DFT results

Lu2Si2Se7 (C2/m) by r2SCAN → elastic Debye temperature 237.6 K
ordered CdSe0.5Te0.5 (P4/nmm, No. 129) by PBEsol → volume 25 Å³/atom